DFT results

bare a-HfO₂, O atom (in C2H3O2; bonded to C, and to Hf of the surface) of reacted acetic acid (split into C2H3O2 (on Hf) and H (on O)), coverage = 0.84/nm2 by PBEsol ΔSCF on r2SCAN+rVV10 geometries (remark: its lab check passed, but had no case like this; one small patch, and a learned potential made the glass; other products may be lower) → core-level O 1s binding energy (from the vacuum level of the adsorbate-free surface, calibrated to one measured line) 537.18 eV, core-level O 1s binding-energy shift (relative to the substrate's own line) 1.40 eV
(101) surface of α-cristobalite SiO₂ with a single-silanol density of 4.9 nm⁻², surface O atom (bonded to H and Si, and to W of the adsorbate; donating an H bond to O; 0.2 Å below the adsorbate-free surface's top heavy atom) beside intact adsorbed WO2Cl2, coverage = 0.61/nm2 by r2SCAN ΔSCF on r2SCAN+rVV10 geometries (remark: its lab check passed, but had no case like this) → core-level O 1s binding energy (from the vacuum level of the adsorbate-free surface, calibrated to one measured line) 538.96 eV, core-level O 1s binding-energy shift (relative to the substrate's own line) 0.99 eV, initial-state part of the O 1s shift (relative to the substrate's own line) 0.91 eV, final-state (screening) part of the O 1s shift (relative to the substrate's own line) 0.08 eV
hydroxylated ZnO(101̄0) surface of wurtzite with 3.0 terminal OH, 3.0 bridging OH and 3.0 H₂O molecules per nm², surface O atom (bonded to Mo of the adsorbate; accepting an H bond from O; 2.0 Å above the adsorbate-free surface's top heavy atom) beside reacted MoF6 (turned into F6MoO (with O from the slab, on Zn)), coverage = 0.75/nm2 by HSE06 ΔSCF on r2SCAN+rVV10 geometries (remark: its lab check passed, but had no case like this; other products may be lower; less sure, as electrons probably drifted into a level that the hole pulls down) → core-level O 1s binding energy (from the vacuum level of the adsorbate-free surface, calibrated to one measured line) 536.45 eV, core-level O 1s binding-energy shift (relative to the substrate's own line) 1.50 eV